{"compound": "Y5Sc4In4", "space_group": "I4/m", "method": "r2SCAN", "plasma frequency ωp [eV]": 1.67, "root-mean-square Fermi velocity [×10⁵ m/s]": 2.05, "ρ0 × λ [×10⁻¹⁶ Ω m²]": 39.6, "lowest Drude plasma frequency [eV]": 1.49, "maximum plasma frequency [eV]": 1.98, "product of bulk resistivity and mean free path (ρ0λ) along the optimal axis [×10⁻¹⁶ Ω m²]": 28.6}
{"compound": "In3S4", "space_group": "Fd-3m", "method": "r2SCAN", "plasma frequency ωp [eV]": 3.55, "root-mean-square Fermi velocity [×10⁵ m/s]": 6.04, "ρ0 × λ [×10⁻¹⁶ Ω m²]": 23.8}